Simulation summary

According to HISS, a Si vacancy near the interface of SiO2 on the polar faces of 4H-SiC (3.2 Å into the 4H-SiC from interface 1, the Si face, (0001), of 4H-SiC against SiO2) (remark: one site in one model; shallow levels aren't counted; the defect moves or rebonds away from this site) has a stable charge with the Fermi level at the VBM of 4H-SiC of 2 e and a stable charge with the Fermi level at the CBM of 4H-SiC of -3 e.